Simulation summary

Si(100)-2×1 with each dimer capped by one NH₂ and one H and all NH₂ aligned along one side of the row, etch step (*Si)2(*SiH)Si(NH2) + HBr(g) → (*Si)2SiBr(NH2) + *SiH2 (HBr breaking the Si-Si dimer bond), cell area 1.18 nm²
functional: transition-state theory on HSE06-D3(BJ)//r2SCAN+rVV10 with a ωB97M-V cluster correction
remark: r2SCAN+rVV10 missed its lab check on barriers; a higher saddle may lie on the way
log10 of the rate of crossing the barrier in s⁻¹ (from the gas at 1 Torr, per free site, 250 °C): -3.3
log10 of the rate of crossing the barrier in s⁻¹ (from the gas at 1 Torr, per free site, 600 °C): -0.7

Ge(110), with one H on each top Ge atom, etch step (*Ge)(*GeH)2Ge(OCH3) + HCl(g) → (*Ge)(*GeH)GeCl(OCH3) + *GeH2 (HCl breaking the Ge-Ge chain bond), 1.36 nm² cell
functional: transition-state theory on r2SCAN+rVV10
remark: this method missed its lab check on barriers
log10 of the rate of crossing the barrier in s⁻¹ (from the gas at 1 Torr, per free site, 25 °C): -21.3
log10 of the rate of crossing the barrier in s⁻¹ (from the gas at 1 Torr, per free site, 250 °C): -10.9
log10 of the rate of crossing the barrier in s⁻¹ (from the gas at 1 Torr, per free site, 600 °C): -5.2
log10 of the rate constant of crossing the barrier in s⁻¹ (from the adsorbed state, 25 °C): -17.3
log10 of the rate constant of crossing the barrier in s⁻¹ (from the adsorbed state, 250 °C): -4.3
log10 of the rate constant of crossing the barrier in s⁻¹ (from the adsorbed state, 600 °C): 2.6

(101) face of α-cristobalite (SiO₂) bearing 4.9 single silanols (≡Si–OH) per square nanometre, reaction O-H* + SiI4 → O-SiI3* + HI (first ligand exchange), cell area 1.63 nm²
functional: transition-state theory on HSE06-D3(BJ)//r2SCAN+rVV10
remark: r2SCAN+rVV10 missed its lab check on barriers
log10 of the rate of crossing the barrier in s⁻¹ (from the gas at 1 Torr, per free site, 100 °C): -4.6
log10 of the rate of crossing the barrier in s⁻¹ (from the gas at 1 Torr, per free site, 200 °C): -3.8
log10 of the rate of crossing the barrier in s⁻¹ (from the gas at 1 Torr, per free site, 300 °C): -3.2
log10 of the rate of crossing the barrier in s⁻¹ (from the gas at 1 Torr, per free site, 400 °C): -2.8
log10 of the rate constant of crossing the barrier in s⁻¹ (from the adsorbed state, 100 °C): -2.9
log10 of the rate constant of crossing the barrier in s⁻¹ (from the adsorbed state, 200 °C): 0.2

β-Si₃N₄(0001) (F: 6.0 nm⁻², NH: 6.0 nm⁻²), etch step (*N)2(*NH)SiF + COF2(g) → (*N)2SiF2 + *NH(COF) (COF2 breaking the Si-N back bond (to *NH)), cell area 1.50 nm²
functional: transition-state theory on RPBE//r2SCAN+rVV10
remark: r2SCAN+rVV10 missed its lab check on barriers
log10 of the rate of crossing the barrier in s⁻¹ (from the gas at 1 Torr, per free site, 25 °C): -56.7
log10 of the rate of crossing the barrier in s⁻¹ (from the gas at 1 Torr, per free site, 250 °C): -32.5
log10 of the rate of crossing the barrier in s⁻¹ (from the gas at 1 Torr, per free site, 600 °C): -19.4